Simulation summary

r2SCAN+rVV10 predicts that Tm2Te5O13 (P-1) has a Pugh's ratio B/G of 1.46, a longitudinal elastic wave velocity (vl) of 3.84 km s⁻¹, a transverse elastic wave velocity vt of 2.30 km s⁻¹, an average elastic wave velocity vm of 2.54 km s⁻¹, a θ_Debye of 309 K and a κph,min of 0.78 W/m·K. r2SCAN+rVV10 predicts that Ag2KSb2 (C2/m) has an average volume of potassium atoms by Bader partitioning of 20.3 Å3, an average volume of silver atoms by Bader partitioning of 23.0 Å3 and an average volume of antimony atoms by Bader partitioning of 32.6 Å3. r2SCAN+U+rVV10 predicts that Cu3MgO6H6Cl2 (P-3m1) has an electric field gradient (EFG) Vzz at copper nuclei of -15.0 ×10²¹ V/m², a Cu-site field-gradient asymmetry parameter of 0.12, a magnitude of e²qQ/h at the Cu site of 79.6 MHz, a highest NQR transition frequency for Cu of 39.9 MHz, an electric field gradient (EFG) Vzz at magnesium nuclei of 1.25 ×10²¹ V/m² and a Mg-site field-gradient asymmetry parameter of 0.00. r2SCAN+rVV10 predicts that CsRbK2I4 (P2/m) has an enthalpy of formation of -1.7 eV per atom. DFT (r2SCAN) predicts that Ti5VAu2 (P-4m2) has a Ti 3d orbital occupancy per atom of 3.0, a titanium 3d band centre (filled states only, Fermi level at zero) of -1.27 eV, a V 3d orbital occupancy per atom of 3.9, a vanadium 3d band centre (filled states only, Fermi level at zero) of -1.29 eV, an Au 5d orbital occupancy per atom of 9.4 and a gold 5d band centre (filled states only, Fermi level at zero) of -5.60 eV. r2SCAN+U+rVV10 gives MnHgNaCl6 (C2/c) an electron density-of-states effective mass of 15 mₑ, an effective density of states at the conduction band edge at 300 K of 1.5e+21 cm^-3, an E(next same-spin CB) − E(lowest CB) of 0.00 eV, a hole mass of 18 mₑ, a density of states effective mass of holes of 13 mₑ and a 300 K effective density of valence-band states NV of 1.2e+21 cm^-3. r2SCAN+U predicts that TlFe3(SO4)2(OH)6 (R-3m) has an electron band mass of 5.20 mₑ. DFT (r2SCAN) predicts that Ca3Au8Bi (P3m1) has an orbital-resolved DOS at EF for Ca 3d (eV⁻¹ per Ca atom) of 0.24, an orbital-resolved DOS at EF for Au 5d (eV⁻¹ per Au atom) of 0.069, an orbital-resolved DOS at EF for Bi 6s (eV⁻¹ per Bi atom) of 0.030 and an orbital-resolved DOS at EF for Bi 6p (eV⁻¹ per Bi atom) of 0.50.